Calculated properties

With r2SCAN meta-GGA, we obtain for O_i near the a-HfO$_{2}$/a-InGaZn$_{4}$O$_{7}$ interface (inside the amorphous HfO$_{2}$ film, 2.4 Å off interface 1, +2 state bonded to 3 hafnium and 1 oxygen, -2 state bonded to 4 hafnium) (remark: one site in one model; the glass itself may hold the carrier; includes a wider rearrangement of the stack; the defect moves or rebonds away from this site; not converged with the cell's size; the same calculation in HSE06 missed its lab check) a transition level above valence band of amorphous InGaZn4O7 (0/-2) of 1.20 eV.
With HSE06 hybrid DFT, we obtain for interstitial O near the interface of amorphous Al2O3 on amorphous InGaZn4O7 (5.7 Å into the amorphous InGaZn4O7 from interface 1, bonded to 1 Ga + 2 Zn at charge +1, bonded to 3 Ga at charge -2) (remark: one site in one model; the glass itself may hold the carrier; includes a wider rearrangement of the stack; the defect moves or rebonds away from this site; not converged with the cell's size; its depth differs with its charge; this method missed its lab check) a transition level above valence band of amorphous InGaZn4O7 (0/-2) of 1.66 eV, a transition level below conduction band of amorphous InGaZn4O7 (0/-2) of 0.81 eV, a transition level above valence band of amorphous Al2O3 (0/-2) of 1.44 eV and a transition level below conduction band of amorphous Al2O3 (0/-2) of 4.00 eV.